DFT results

Task: estimate the HSE06+D3(BJ) result for Ga3 In1 S1 Se2 Te1 (Pm) (remark: doubtful: it includes the strain energy of another functional's geometry).
Answer: mixing enthalpy with respect to Pm In4TeSe2S and Pm Ga4TeSe2S 27.74 meV atom⁻¹

Q: What does DFT-HSE06 give for a (11-20)-oriented surface of Cd1 Se2 Te1 Zn2 (P3m1) (film thickness 6.3 Å)?
A: The calculated energy gap is 2.6 eV.

Q: What does DFT-PBEsol give for In3 Pt12 Zr1 (P4/mmm)?
A: The electronic DOS in a window of about ±0.4 eV centered on the Fermi energy is 0.575 states/eV per atom.

Q: What does DFT-r2SCAN give for Mg substituting for Ti in tetragonal SrTiO3 (I4/mcm) (1 in 8) (remark: doubtful)?
A: The energy of substitution is 6.5 eV.

Task: estimate the DFT-r2SCAN result for a (010)-oriented surface of Al4 Cu2 Ti3 (C2/m) (film thickness 8.5 Å).
Answer: WF 4.5 eV

Task: estimate the AM05 result for a neutral Zr vacancy in ZrFe2Si (Fm-3m) (32-atom cell, from the pure elements) (remark: doubtful: it includes the strain energy of another functional's geometry).
Answer: defect formation enthalpy ΔH_f 5.5 eV

Task: estimate the r²SCAN+rVV10 result for a (001)-oriented surface of indium (In) (P4132) (film thickness 4.0 Å).
Answer: γ_surf 0.6 J/m²
As measured, In (I4/mmm) has a mean surface energy of 0.63 J/m² (generally measured just below the melting point).

Task: estimate the DFT-HSE06 result for niobium at the antimony position in rhombohedral antimony telluride (R-3m) (1/14 substitution).
Answer: net magnetic moment of the simulation cell (spin only) 2 Bohr magnetons and largest on-site spin moment 1.446 Bohr magnetons